Task: estimate the r2SCAN+rVV10 result for the band of the antisymmetric Si-O stretch of OH bonded to Si (mixed with the bend of OH bonded to Si; one mode per cell) at the reacting site before the step O-H* + (O)2Hf(C5H5)(NMe2)* → (O)3Hf(C5H5)* + HNMe2 (earlier: HfCp(NMe2)3 binds at O-H and loses NMe2 as HNMe2, then the grafted group loses NMe2 as HNMe2 to another O-H) on amorphous SiO<sub>2</sub> surface carrying 4.1 × 10¹⁴ OH/cm² (lateral cell size 1.5 nm²) (remark: one small patch, and a learned potential made the glass).
Answer: mean length of the stretching bonds 1.606 Å, Cartesian force constant between the bond's two atoms (along the bond) 29.8 eV/Å² and share of the named motion in the band 35 %